First-principles data

Crystal  System  Theory  Remark  Quadrupole coupling C_Q of ²H [MHz]  Field-gradient asymmetry η
a-InGaZnO4 (cooling rate 3 K/ps)  H atom (neighbours In at 1.76 Å (which has 4 O); nearest O at 2.41 and 2.54 Å) at an O vacancy holding two H (charge 0; as two H on metals; the missing O was bonded to 1 In, 1 Ga and 2 Zn; nearest metals Ga at 1.9 Å, Zn at 2.2 Å, In at 2.4 Å, Zn at 2.5 Å and Ga at 3.5 Å)  DFT-r2SCAN  such values missed their lab check, which had only other elements; a learned potential made the glass  0.055  0.07